DFT results

[ωB97X-D3(BJ)] gaseous SbBr3, name: antimony tribromide: zero-point energy = 0.067 eV
[ωB97X-D3(BJ)] gaseous SiMeBr3, name: tribromo(methyl)silane: zero-point energy = 1.129 eV, lowest harmonic wavenumber = 102 cm-1, highest harmonic wavenumber = 3165 cm-1
[ωB97X-D3(BJ)] gaseous BH2(NEtMe)⁺, doublet, cation of: (ethylmethylamino)borane: zero-point energy = 3.568 eV
[ωB97X-D3(BJ)] gaseous SF5Br, name: bromopentafluorosulfur: zero-point energy = 0.507 eV, lowest harmonic wavenumber = 225 cm-1, highest harmonic wavenumber = 915 cm-1
[ωB97X-D3(BJ)] gaseous GeMeI2⁺, singlet, cation of: diiodo(methyl)germanium: zero-point energy = 1.045 eV, lowest harmonic wavenumber = 28 cm-1, highest harmonic wavenumber = 3199 cm-1
[ωB97X-D3(BJ)] gaseous SbO⁻, triplet, anion of: antimony monoxide: zero-point energy = 0.048 eV, harmonic wavenumber = 779 cm-1
[ωB97X-D3(BJ)] gaseous ZnH(SiMe3)⁻, doublet, anion of: hydrido(trimethylsilyl)zinc (remark: the ion is at best metastable): zero-point energy = 3.140 eV
[ωB97X-D3(BJ)] gaseous GeOF⁻, singlet, anion of: fluorooxogermanium: zero-point energy = 0.104 eV
[ωB97X-D3(BJ)] gaseous SeMe(SiH3)⁺, doublet, cation of: methyl(silyl)selenium: zero-point energy = 1.706 eV
[ωB97X-D3(BJ)] gaseous SiH2(py)⁺, doublet, cation of: dihydrido(pyridine)silicon: zero-point energy = 2.955 eV
[ωB97X-D3(BJ)] gaseous Co(CO)2, name: dicarbonylcobalt: zero-point energy = 0.414 eV, lowest harmonic wavenumber = 48 cm-1, highest harmonic wavenumber = 2212 cm-1
[ωB97X-D3(BJ)] gaseous MoI5⁺, triplet, rearranged, cation of: molybdenum pentaiodide (remark: a ground state's spin is unsure): zero-point energy = 0.109 eV, lowest harmonic wavenumber = 24 cm-1, highest harmonic wavenumber = 326 cm-1
[ωB97X-D3(BJ)] gaseous RuBr2(CO)3⁻, doublet, anion of: dibromotricarbonylruthenium: zero-point energy = 0.714 eV
[ωB97X-D3(BJ)] gaseous AlH2(OiPr)⁺, doublet, cation of: dihydrido(isopropoxo)aluminium: zero-point energy = 2.972 eV
[ωB97X-D3(BJ)] gaseous TiCl(NMe2)2⁻, triplet, anion of: chlorobis(dimethylamido)titanium (remark: a ground state's spin is unsure): zero-point energy = 4.399 eV
[ωB97X-D3(BJ)] gaseous Rh(acac)3⁻, doublet, anion of: tris(acetylacetonato)rhodium: zero-point energy = 9.207 eV
[ωB97X-D3(BJ)] gaseous Mg(NMe2)(OH), name: (dimethylamido)(hydroxo)magnesium: zero-point energy = 2.539 eV
[ωB97X-D3(BJ)] gaseous SiCl2(SH)⁺, singlet, cation of: dichloro(sulfanyl)silicon: zero-point energy = 0.397 eV, lowest harmonic wavenumber = 166 cm-1, highest harmonic wavenumber = 2705 cm-1
[ωB97X-D3(BJ)] gaseous YH3, name: yttrium trihydride: zero-point energy = 0.350 eV
[ωB97X-D3(BJ)] gaseous AgF2⁻, singlet, anion of: silver difluoride: zero-point energy = 0.069 eV
[ωB97X-D3(BJ)] gaseous YH(vinyl)2, name: hydridodivinylyttrium: zero-point energy = 2.341 eV
[ωB97X-D3(BJ)] gaseous Sn(NH2)2⁺, doublet, cation of: diamidotin: zero-point energy = 1.308 eV, lowest harmonic wavenumber = 44 cm-1, highest harmonic wavenumber = 3680 cm-1
[ωB97X-D3(BJ)] gaseous Fe(CO)2, name: dicarbonyliron: zero-point energy = 0.416 eV, lowest harmonic wavenumber = 71 cm-1, highest harmonic wavenumber = 2192 cm-1
[ωB97X-D3(BJ)] gaseous B2H6⁺, doublet, cation of: diborane: zero-point energy = 1.528 eV, lowest harmonic wavenumber = 239 cm-1, highest harmonic wavenumber = 2820 cm-1
[ωB97X-D3(BJ)] gaseous IrCl2(NH2), name: amidodichloroiridium: zero-point energy = 0.794 eV, lowest harmonic wavenumber = 109 cm-1, highest harmonic wavenumber = 3624 cm-1
[ωB97X-D3(BJ)] gaseous MoF5(NHtBu), name: (tert-butylamido)pentafluoromolybdenum: zero-point energy = 4.137 eV
[ωB97X-D3(BJ)] gaseous AlH(NMe2)2⁻, doublet, anion of: bis(dimethylamido)hydridoaluminium (remark: the ion is at best metastable): zero-point energy = 4.589 eV
[ωB97X-D3(BJ)] gaseous IrCl(PF3), name: chloro(trifluorophosphine)iridium: zero-point energy = 0.318 eV, highest harmonic wavenumber = 930 cm-1
[ωB97X-D3(BJ)] gaseous Te(NHMe)2⁺, doublet, cation of: bis(methylamido)tellurium: zero-point energy = 2.954 eV
[ωB97X-D3(BJ)] gaseous P(OH)3⁺, doublet, cation of: trihydroxyphosphine: zero-point energy = 1.183 eV, lowest harmonic wavenumber = 240 cm-1, highest harmonic wavenumber = 3780 cm-1
[ωB97X-D3(BJ)] gaseous TaF4(NCO)⁻, doublet, anion of: tetrafluoro(isocyanato)tantalum: zero-point energy = 0.555 eV, highest harmonic wavenumber = 2343 cm-1
[ωB97X-D3(BJ)] gaseous SnMe3(OMe)⁻, doublet, anion of: methoxotrimethyltin (remark: the ion is at best metastable): zero-point energy = 3.959 eV